Task: estimate the r2SCAN meta-GGA result for monoclinic Sr3Mg2Pd4 (C2/m).
Answer: Im ε_inter at ħω = 0.5 eV 73, Im ε_inter at ħω = 0.75 eV 36, Im ε_inter at ħω = 1 eV 21, Im ε_inter at ħω = 1.25 eV 14, Im ε_inter at ħω = 1.5 eV 9.9 and Im ε_inter at ħω = 2 eV 7.7

Task: estimate the r2SCAN meta-GGA result for orthorhombic La2Ir3Al9 (Cmcm).
Answer: Im ε_inter at ħω = 3 eV 20 and Im ε_inter at ħω = 5 eV 11